Simulation summary

Q: What does HSE06+D3 give for orthorhombic GaInP₂S₈ (P222, No. 16)?
A: The highest vibration at Γ, without the longitudinal shift, in HSE06 is 586 cm⁻¹, the scattering efficiency of the strongest Raman line between 150 and 450 cm⁻¹ in HSE06 is 385.0 10⁻⁹ per cm and steradian, the share of the strongest Raman line between 150 and 450 cm⁻¹ in the spectrum's area, in HSE06 is 23 % and the scattering efficiency of all the Raman lines between 150 and 450 cm⁻¹, longitudinal ones aside, in HSE06 is 1419.2 10⁻⁹ per cm and steradian.